DFT-PBE predicts that a 2D sheet of RhO$_2$ (rhodium(IV) oxide) (isotropic in-plane strain of +2%) has a work function φ of 6.94 eV.